First-principles data

CoMn2SiO4 (Cm), at 300 K
functional: r2SCAN+U
50% quantile of the κ_L-weighted phonon frequency distribution for a 100 nm grain size: 67 1/cm
90% quantile of the κ_L-weighted phonon frequency distribution for a 100 nm grain size: 182 1/cm

SrCa3Si2 (Pmc21), at 300 K
functional: r²SCAN
50% quantile of the κ_L-weighted phonon frequency distribution for a 100 nm grain size: 59 1/cm
90% quantile of the κ_L-weighted phonon frequency distribution for a 100 nm grain size: 187 1/cm

Sr3GdRhO6 (R-3c), calculated at 600 K
functional: r²SCAN
50% quantile of the κ_L-weighted phonon frequency distribution for a 100 nm grain size: 75 1/cm
90% quantile of the κ_L-weighted phonon frequency distribution for a 100 nm grain size: 205 1/cm

rutile NiF2 (P42/mnm), at 600 K
functional: r2SCAN+U
50% quantile of the κ_L-weighted phonon frequency distribution for a 100 nm grain size: 123 1/cm
90% quantile of the κ_L-weighted phonon frequency distribution for a 100 nm grain size: 241 1/cm

Li3BP2O8 (P-1), calculated at 300 K
functional: r²SCAN
50% quantile of the κ_L-weighted phonon frequency distribution for a 100 nm grain size: 80 1/cm
90% quantile of the κ_L-weighted phonon frequency distribution for a 100 nm grain size: 335 1/cm

ordered Mg0.5Cd0.5S (P3m1), calculated at 300 K
functional: r²SCAN
50% quantile of the κ_L-weighted phonon frequency distribution for a 100 nm grain size: 83 1/cm
90% quantile of the κ_L-weighted phonon frequency distribution for a 100 nm grain size: 155 1/cm

cobaltite (cobalt sulfarsenide), calculated at 300 K
functional: r²SCAN
50% quantile of the κ_L-weighted phonon frequency distribution for a 100 nm grain size: 128 1/cm
90% quantile of the κ_L-weighted phonon frequency distribution for a 100 nm grain size: 246 1/cm

hexagonal yttrium manganite (P63cm), calculated at 300 K
functional: r2SCAN+U
50% quantile of the κ_L-weighted phonon frequency distribution for a 100 nm grain size: 86 1/cm
90% quantile of the κ_L-weighted phonon frequency distribution for a 100 nm grain size: 205 1/cm